First-principles data

Al$_{3}$Ga$_{2}$As$_{5}$ (space group I-4m2) / PBE+D3(BJ) (remark: doubtful: it includes the strain energy of another functional's geometry) / formation energy -0.39 eV/atom
GeSc$_{2}$SeTe$_{3}$ (1 0 0) surface (space group Imm2), d$_{slab}$ = 14.5 Å / SevenNet-l3i5 (machine-learned potential) / surface energy 0.15 J/m2